When an O atom (bonded to 1 In, 1 Ga and 1 Zn; 2.79 Å from the defect) at an O vacancy holding one H (charge -1; as H on metal; the missing O was bonded to 1 In and 2 Ga; nearest metals Ga at 1.6 Å, In at 2.3 Å, Ga at 2.6 Å, Zn at 3.5 Å and Ga at 3.5 Å) in a-InGaZnO4 (low density, 5.53 g/cc) is calculated with DFT (r2SCAN) (remark: not checked against measurements; a learned potential made the glass; metals trap two of the electrons, and in HSE06 such forms are almost never as stable as charge +1; includes a lasting rearrangement of the glass; without the cell's charged background, about 0.2 eV higher per unit of positive charge; with the core hole its sign may differ), the O 1s XPS binding energy shift (initial-state approximation) referenced to the mean of all O sites in the defect-free film is -0.02 eV and the defect-induced initial-state shift in the O 1s binding energy of the same atom is 0.28 eV.

When a surface Ru atom (bonded to O and 9 Ru, and to I of the adsorbate; 1.1 Å below the adsorbate-free surface's top heavy atom; one of 3 alike) beside intact adsorbed HfI4 on Ru(0001) slab with an ordered (2×2) overlayer of O adatoms in threefold hcp positions (¼ monolayer) (surface coverage 0.99 nm⁻²) is calculated with PBEsol ΔSCF on r²SCAN+rVV10 geometries (remark: its lab check passed, but had no case like this; partly dissociated, with a bond stretched by over 18%; a bond of the surface opens), the Ru 3d5/2 binding energy (referenced to the Fermi level, calibrated to one measured line) is 280.10 eV and the ruthenium 3d5/2 core-electron binding energy shift (ΔCEBE) from the same level in the substrate is 0.10 eV.

When the gas-phase dissociative electron attachment e⁻ + Ti(NH2)2(NMe2)2 → Ti(NH2)2(NMe2) + NMe2⁻ is calculated with PBE0-D3(BJ)//ωB97X-D3(BJ) (remark: not checked against measurements), the thermochemical threshold at 0 K is 2.70 eV.

When Ge:Ga (Fd-3m, 3.12 at.% substitutional, N_Ga = 1.4×10²¹ cm⁻³) (periodically repeated neutral dopants, lattice constants fixed at the undoped r2SCAN values, no SOC, L-point conduction band edge) is calculated with HSE06 on r²SCAN geometries (remark: not checked against measurements), the doped-to-undoped band velocity ratio at the Fermi surface, corrected for supercell band folding is 1.01, the unfolded-band spectral weight at kF is 93 %, the proportion of the band's wavefunction weight on Ga sites at E = EF is 5.1 % and the percentage contribution of the replaced atom to the undoped band at the Fermi level is 3.1 %.

When a Zr_{Ga} center in α-gallia (best-case growth conditions for incorporation, μ_Zr = -4.57 eV and μ_Ga = -0.17 eV with the elemental standard states as zero) is calculated with r²SCAN with HSE06 band edges (remark: not checked against measurements), the formation energy at the VBM for charge state +1 is -2.41 eV and the formation energy ΔEf with the Fermi level at the center of the bandgap is -0.09 eV.

When AlH2(N(CH3)3) adsorbed on Al-terminated Al3Ta(110) is calculated with r²SCAN+rVV10//rev-vdW-DF2 (remark: the same calculation in rev-vdW-DF2 missed its lab check), the E_form using solid Al and CH4, NH3 and H2 gases as references is 1.40 eV.

We ran harmonic transition-state theory on optB88-vdW//rev-vdW-DF2 on the reaction SiHI3* → SiI3* + H* on Si-terminated Mo3Si(110) (remark: the same calculation in rev-vdW-DF2 missed its lab check on barriers; it probably has a faster way to split; only an estimate, as no saddle converged) and found that its base-10 logarithm of the forward reaction rate constant in s⁻¹ at 200 °C is 3.9, its base-10 logarithm of the forward reaction rate constant in s⁻¹ at 300 °C is 5.5, its base-10 logarithm of the forward reaction rate constant in s⁻¹ at 400 °C is 6.6, its lg(k_rev/s⁻¹) at 300 °C, site-normalised, unit coverages is 5.1 and its log10 of the reaction probability per incident gas molecule at 300 °C is 0.0.

When the gas-phase ion-pair formation e⁻ + TiCpCl2 → TiCpCl⁺ + Cl⁻ + e⁻ is calculated with ωB97M-V//ωB97X-D3(BJ) (remark: not checked against measurements), the thermochemical threshold at 0 K is 7.58 eV.

We ran r²SCAN+rVV10 on antipolar orthorhombic (Pbca) ZrO2 with La on 6.25% of the cation sites and compensating vacancies on 1.56% of the O sites (stress-free, one quasi-random Zr30La2O63 cell) and found that its cell volume normalized per cation site is 34.31 Å3.

We ran DFT (r2SCAN) on an O atom (bonded to 4 In; 2.60 Å from the defect) at an O vacancy holding one H (charge -1; as H on metal; the missing O was bonded to 4 In; nearest metals In at 1.9 Å, In at 2.0 Å, In at 2.3 Å, In at 2.3 Å and Ga at 3.5 Å) in amorphous In-Ga-Zn oxide (In:Ga:Zn = 3:1:2) (remark: not checked against measurements; a learned potential made the glass; metals trap two of the electrons, and in HSE06 such forms are almost never as stable as charge +1; without the cell's charged background, about 0.2 eV higher per unit of positive charge; with the core hole its sign may differ) and found that its O 1s XPS binding energy shift (initial-state approximation) referenced to the mean of all O sites in the defect-free film is 0.43 eV and its defect-induced initial-state shift in the O 1s binding energy of the same atom is -0.14 eV.

When the splitting of surface-bound Zn(C2H5) into one zinc adatom and adsorbed C2H5 on the (111) face of copper is calculated with rev-vdW-DF2 (remark: this method missed its lab check), the activation energy from the adsorbed reactant is 0.95 eV.

We ran r²SCAN with HSE06 band edges on a Fe_{Si} center in zinc-blende GeSi (remark: a further charge may be stable; this method missed its lab check) and found that its most positive stable charge is 0.00 e.

We ran rev-vdW-DF2 on the reaction Al(acac)(CH3)2* → Al(acac)(CH3)* + CH3* on Al/Co-terminated CoAl(110) (acac: acetylacetonate) (remark: the program warned about an electronic state) and found that its breaking Al-C bond distance at the TS is 3.14 Å, its magnitude of the TS imaginary frequency with the slab atoms held fixed is 23 cm⁻¹, its Bader charge on the adsorbate in the transition state (net) is -1.33 e and its zero-point energy correction to the forward activation energy is -0.02 eV.

When a periodically ordered alloy containing 1 Be_Al per 8 Al lattice sites in AlN (aluminium nitride) in P63mc, #186 (wurtzite phase, neutral Al7BeN8 cell with P3m1 symmetry, sheared on the (10-10) plane in the [-12-10] direction, all other stresses relaxed to zero) is calculated with DFT (r2SCAN), the Be-N bond length (most elongated bond of this type) under a shear strain of 17.5% is 2.007 Å, the Be-N bond length (most elongated bond of this type) under a shear strain of 21% is 2.083 Å, the Be-N bond length (most elongated bond of this type) under a shear strain of 23.2% is 2.153 Å, the Be-N bond length (most elongated bond of this type) under a shear strain of 24.5% is 2.183 Å, the Be-N bond length (most elongated bond of this type) under a shear strain of 26.2% is 2.245 Å and the Be-N bond length (most elongated bond of this type) under a shear strain of 28% is 2.301 Å.

We ran HSE06 ΔSCF on a Ga atom (bonded to 4 N at 1.95 to 1.97 Å; 1.0 Å into the GaN from the interface at the Ga face (0001) of GaN) in a stack of Al0.5Ga0.5N grown pseudomorphically on GaN(0001) (remark: atoms' shifts narrowly missed their lab check; one small model of the interface; the alloy is an ordered stand-in) and found that its ΔEB(Ga 2p) referenced to the average line position inside the GaN is 0.13 eV.

When atomic fluorine adsorbed as a layer on Ir(111) (in-plane cell area 1.03 nm²) is calculated with RPBE//rev-vdW-DF2, the E_f per adsorbate at 13.6 nm⁻² (average, referenced to F2(g)) is -2.05 eV, the E_f per adsorbate at 15.5 nm⁻² (average, referenced to F2(g)) is -2.04 eV and the E_f per adsorbate at 17.4 nm⁻² (average, referenced to F2(g)) is -1.62 eV.

We ran B3LYP-D4/C-PCM with no outer waters on [CdCl2(H2O)4]⁰(aq) (octahedral, spin multiplicity 1) and found that its highest normal-mode frequency (harmonic) is 3831 cm⁻¹.

When Si on O's site in monoclinic ZrO2 in P21/c (on the 4e site with 3 Zr + 1 O neighbours at a mean 2.21 Å) is calculated with hybrid DFT (HSE06) (remark: the host's gap may be too narrow), the (4+/2+) CTL above the VBM is 3.43 eV, the (4+/2+) CTL below the CBM is 1.84 eV, the (2+/0) CTL above the VBM is 4.35 eV, the (2+/0) CTL below the CBM is 0.92 eV, the (0/2−) CTL above the VBM is 4.63 eV and the (0/2−) CTL below the CBM is 0.63 eV.

We ran hybrid DFT (HSE06) on a H_{i} center in wurtzite gallium mononitride (0 charge state, S = 1/2, near-C3v symmetry) (remark: this charge is never the stable one) and found that its total spin population on the Ga atoms is 0.05 electrons, its total spin population on the H atoms is 0.57 electrons and its total spin population on the N atoms is 0.38 electrons.

When one CO molecule in OSG network (SiCOH) of composition Si22C22O33H66 with as many CH3 groups as silicon atoms (closest guest–host pair O···H at 2.34 Å, in one cell's bottleneck centred 1.76 Å from the nearest atom of the glass without the guest) is calculated with r²SCAN+rVV10 (remark: not checked against measurements; the glass is a bond-switching model), the activation energy for permeation, from the gas phase to the top of the easiest path through the glass is 0.15 eV, the energy barrier for diffusion along the easiest path through the glass (highest point minus lowest-energy site) is 0.41 eV and the permeation-barrier zero-point correction ΔE_ZPE is 0.04 eV.

We ran r²SCAN on r²SCAN+rVV10 geometries on a surface O atom (bonded to 2 La, and to Hf of the adsorbate; 0.3 Å below the adsorbate-free surface's top heavy atom) beside the adsorbed product of the step O-H* + Hf(NMe2)4 → O-Hf(NMe2)3* + HNMe2 on hydroxylated (0001) slab of hexagonal La2O3 (OH coverage: 10.0 nm⁻²) (surface coverage 0.83 nm⁻²) (remark: one of several forms of this termination; the surface is metastable, as it has a lower form; the product may have lower forms; a little less sure, as it converged slowly) and found that its Bader charge of O with the core hole (hole charge included) is -0.81 e.

When a Zn_{Ga} center in zinc-blende gallium monoarsenide (q = -1, n_def = 1 × 10²⁰ cm⁻³, no scattering by free carriers) is calculated with r²SCAN + T-matrix and Boltzmann transport (remark: this method missed its lab check on dopants that give free carriers; the defect's scattering is probably a little low; the change in the bonds probably reaches beyond the atoms calculated), the avg. phonon-defect scattering rate (ΔIFC only, f = 0.5 THz) is 0.0030 ns⁻¹, the avg. phonon-defect scattering rate (ΔIFC only, f = 1 THz) is 0.058 ns⁻¹, the avg. phonon-defect scattering rate (ΔIFC only, f = 1.5 THz) is 0.57 ns⁻¹, the avg. phonon-defect scattering rate (ΔIFC only, f = 2 THz) is 5.9 ns⁻¹, the avg. phonon-defect scattering rate (ΔIFC only, f = 3 THz) is 12 ns⁻¹ and the avg. phonon-defect scattering rate (ΔIFC only, f = 4 THz) is 0.57 ns⁻¹.

We ran transition-state theory on r²SCAN+rVV10 (no better than guessing on published processes) on the initial uptake of HfCl4 after the inhibitor bis(dimethylamino)dimethylsilane (100 Pa; a layer with a one-molecule gap in each cell wherever it stays, which leaves SiOCH with none) on bare Cu(111) surface versus a methylated amorphous SiO2 surface used to model SiOCH, with 2.8 Si-CH3 and 1.4 OH per nm² (precursor partial pressure 10 Pa) (remark: this method missed its lab check on sticking probabilities; first steps on ideal surfaces, not a film's selectivity; one patch of a glass that a learned potential made; the limits are for a further step that takes 1 s or no time; the slab may have a lower form; this approach missed its lab check on selectivity) and found that its log10 uptake-rate ratio, Cu(111) over SiOCH, at 150 °C (lower bound) is -2.3, its log10 uptake-rate ratio, Cu(111) over SiOCH, at 250 °C (lower bound) is -4.2, its log10 uptake-rate ratio, Cu(111) over SiOCH, at 350 °C (lower bound) is -5.4, its upper limit of the log10 uptake-rate ratio Cu(111)/SiOCH at 150 °C is 0.7, its upper limit of the log10 uptake-rate ratio Cu(111)/SiOCH at 250 °C is 1.4 and its upper limit of the log10 uptake-rate ratio Cu(111)/SiOCH at 350 °C is 1.8.

We ran harmonic transition-state theory on optB88-vdW//rev-vdW-DF2 on the reaction MoH2Cp2* + H* → MoH2(Cp)* + CpH* on Mo(110) precovered with 4.6 H per nm² (in-plane cell area 1.75 nm²) (remark: the same calculation in rev-vdW-DF2 missed its lab check on clean surfaces' barriers; the barrier may be too low, as DFT didn't follow the whole path; DFT didn't follow the whole path; may be too fast, as any rise to the separated fragments isn't counted) and found that its 200 °C forward rate constant per site at unit coverages, log10(k/s⁻¹) is 0.3, its 300 °C forward rate constant per site at unit coverages, log10(k/s⁻¹) is 2.5 and its 400 °C forward rate constant per site at unit coverages, log10(k/s⁻¹) is 4.1.

When the reaction O-H* + HfCl4 → O-HfCl3* + HCl at a full inhibitor layer of acetic acid (bound by AcOH + OH* → C2H3O2* + H2O; 5.4 per nm²), less one molecule per cell, on a-Al2O3 (7.2 OH/nm²) (surface cell area 1.11 nm², p = 10 Pa) is calculated with transition-state theory on rev-vdW-DF2//r²SCAN+rVV10 (remark: not checked against measurements; one patch of a glass that a learned potential made; the reference layer relaxed to a lower form; the slab has a lower form; with estimated vibrations), the log10 of the net rate per site in s⁻¹ at 150 °C, ignoring competing reactions is -9.5, the log10 of the net rate per site in s⁻¹ at 250 °C, ignoring competing reactions is -5.6 and the log10 of the net rate per site in s⁻¹ at 350 °C, ignoring competing reactions is -4.7.

We ran PBEsol on HSE06 geometries on a H_{i} center in C-type yttrium(III) oxide (charge 0, spin 1/2, about C3 symmetry, nucleus: O with 4 Y at 2.26 to 2.32 Å and 1 H at 2.44 Å, 2.44 Å from the atom with the most spin, mean of 3 alike) (remark: this charge is never the stable one) and found that its ¹⁷O Fermi contact term is -14.3 MHz, its ¹⁷O dipolar hyperfine coupling T (A∥ = a_iso + 2T) is -12.7 MHz, its ¹⁷O CQ is -1.09 MHz and its ∫(ρ↑ − ρ↓) dV over the atom's Voronoi cell is 0.080 electrons.

We ran r²SCAN with half a core hole on an O atom (neighbours Ga at 1.88 Å (which has 4 O), Zn at 2.01 Å (4 O), In at 2.16 Å (5 O), In at 2.49 Å (7 O)) in amorphous InGaZnO_x (In/Ga/Zn molar ratio 1/2/1) (quenched sample no. 2, free of defects, convolved with a 1 eV broadening function, energies calibrated on the observed peak of ZnO) (remark: not checked against measurements; a learned potential made the glass) and found that its σ_peak (O K-edge absorption, 1st of 3 peaks) is 1.36 Mb, its cross section at the 2nd of 3 maxima in the O K-edge NEXAFS is 0.91 Mb and its O K-edge XANES peak cross-section (peak 3 of 3) is 0.40 Mb.

When a B_{i} center in monoclinic hafnium dioxide in P21/c, #14 (charge -2, spin 1/2, about C1 symmetry, nucleus: Hf with 7 O at 2.05 to 2.24 Å, 4.72 Å from the atom with the most spin) is calculated with r²SCAN on HSE06 geometries (remark: this charge is never the stable one), the ∫(ρ↑ − ρ↓) dV over the atom's Voronoi cell is 0.009 electrons.

When the reaction GeH4(g) → GeH3* + H* (dissociative adsorption) at two bonded surface atoms (bare Ge and bare Ge) on otherwise H-covered Ge(110) (1.36 nm² cell) is calculated with RPBE//r²SCAN+rVV10 (remark: not checked against measurements), the E_ads before reaction (negative = bound) is 0.18 eV and the ΔE_rxn from the separated reactants to the product is -0.90 eV.

When the δ-Ni2Si(100) slab in which one Si atom 3.5 Å below the Ni-terminated surface is replaced by Ge (lattice constants ordered b < a < c) is calculated with rev-vdW-DF2 (remark: this method missed its lab check on pure metals; the clean slab may be magnetic), the Ge-for-Si substitution energy vs. solid germanium and silicon is 0.74 eV.

When ScCp3 adsorbed on Sc/Si-terminated ScSi(010) (axes c < a < b) is calculated with rev-vdW-DF2 (remark: this method missed its lab check), the chemisorption or physisorption energy (negative if bound) is -1.57 eV and the formation energy, ΔE_form, using solid Sc, CH4 gas and H2 gas as references is 13.12 eV.

We ran optB88-vdW//r²SCAN+rVV10 on the reaction [C4H9S]* + RuCp2 → C5H5* + [C4H9S]Ru(C5H5) (RuCp2 = bis(cyclopentadienyl)ruthenium) at a full inhibitor layer of butanethiol (bound by BuSH → C4H9S* + ½ H2; 5.6 per nm²), less one molecule per cell, on clean TiN(100) (A = 1.78 nm² per cell) (remark: not checked against measurements; from a constrained structure, not a true saddle; the reference layer relaxed to a lower form) and found that its TS energy relative to separated reactants is 3.89 eV and its barrier height measured from the adsorbed state is 4.55 eV.